Computed values

MgSiAsP (space group I2_12_12_1) by r2SCAN+rVV10 → electron effective mass 0.34 electron masses
PtZrSi2(010) (space group Pmc2_1), 13.9 Å film by GGA-PBEsol → calculated band gap 0.00 eV
In3GaAl2N6 (space group P1), neutral N interstitial, 24-atom cell by GGA-PBEsol (remark: doubtful: it relaxed to a cell whose proportions differ from the given one's by over 8%) → net spin moment of the cell 1 μB, largest spin moment on one atom 0.351 μB
InGaSe2 (space group Cm) by DFT-LDA (remark: doubtful: it includes the strain energy of another functional's geometry) → formation energy -0.52 eV per atom
CdCu2Li(10-10) (space group P6_3/mmc), 11.0 Å film by GGA-PBEsol → surface energy 1.35 J/m²
Zn2CdS2Se (space group P3m1), O_i^{0} center, 24-atom cell, from the pure elements by PBE+D3(BJ) (remark: doubtful: it includes the strain energy of another functional's geometry) → formation energy -0.10 eV
wurtzite boron nitride(10-10), 6.6 Å film by GGA-PBEsol → mean distance to the nearest neighbour 1.418 Å, distance between the film's outermost nuclei 7.984 Å, shortest distance between two atoms 1.418 Å
HfRb2I5Cl (space group I4mm) by GGA-PBE → formation energy -1.45 eV per atom